First-principles data

compound; space group; case; functional; semilocal IP [eV]; EA (semi-local DFT) [eV]
tetragonal CdIn₂S₄ (cadmium indium sulfide); I-4; (100)-oriented surface; r²SCAN+rVV10; 7.29; 5.29
CsSbO3; R-3; (0001) surface; r²SCAN+rVV10; 3.90; 0.82
monoclinic Nb₂MoO₆(SeO₃)₂; C2; (001)-oriented surface; r²SCAN+rVV10; 8.64; 6.15
MgGa2Se4; P-42m; (100) surface; r²SCAN+rVV10; 7.14; 5.28
tetragonal Hg₄In₃Ga₅S₁₆; I-4; (110)-oriented surface; DFT (r2SCAN); 7.08; 5.25
monoclinic Hg₂BeF₆; C2/c; (20-1)-oriented surface; r²SCAN+rVV10; 8.76; 6.54
tetragonal BeWO₄ (beryllium tungstate); I-4; (100)-oriented surface, against: GaAs; r²SCAN+rVV10; 9.08; 3.91
chalcopyrite CuAlSe2; I-42d; (110) surface; r²SCAN+rVV10; 5.34; 3.82